[vdW-DF-cx] triclinic Ga3PdSr3 in P-1, triclinic, neutral hydrogen in an interstitial position (H_i), 28-atom supercell: density of states within about 0.4 eV of the Fermi level = 0.680 states/eV per atom
[rMS-RPBEl] trigonal Pt2S2Se4Ti in P-3m1, trigonal, neutral antisite selenium on the sulfur sublattice (SeS), 36-atom supercell: density of states within about 0.4 eV of the Fermi level = 0.292 states/eV per atom
[hybrid DFT (HSE06)] orthorhombic CSc3 in Immm, orthorhombic: density of states within about 0.4 eV of the Fermi level = 0.790 states/eV per atom, shear modulus (Hill average) = 50.20 GPa, Young's modulus (Hill average) = 122.6 GPa, Poisson's ratio (Hill average) = 0.221, longitudinal speed of sound in a polycrystal = 6.709 km/s, transverse speed of sound in a polycrystal = 4.014 km/s
[rev-vdW-DF2] monoclinic Ba2GaTe4 in P2_1/m, monoclinic, bismuth substitutional on tellurium (BiTe) (site 2 of 3), 1/16 substitution (remark: doubtful: the k-mesh, or the interpolation on it, may be too coarse): density of states within about 0.4 eV of the Fermi level = 0.286 states/eV per atom
[DFT (r2SCAN)] hexagonal ScZn2 in P6_3/mmc, hexagonal, magnesium substitutional on zinc (MgZn) (6-fold site), 1/24 substitution: density of states within about 0.4 eV of the Fermi level = 0.754 states/eV per atom
[hybrid DFT (HSE06)] orthorhombic AsBInP in Pmm2, orthorhombic, neutral antisite indium on the phosphorus sublattice (InP), 32-atom supercell: density of states within about 0.4 eV of the Fermi level = 0.061 states/eV per atom
[GFN1-xTB (tight binding)] sudovikovite (PtSe2), zirconium substitutional on platinum (ZrPt), 1/9 substitution: density of states within about 0.4 eV of the Fermi level = 0.316 states/eV per atom
[DFT-PBEsol] cubic CoTa3 in Pm-3n, cubic, manganese substitutional on tantalum (MnTa), 1/24 substitution: density of states within about 0.4 eV of the Fermi level = 0.843 states/eV per atom, spin polarisation near the Fermi level = 1.36 %, net spin moment of the cell = 1.51 μB, largest spin moment on one atom = 1.432 μB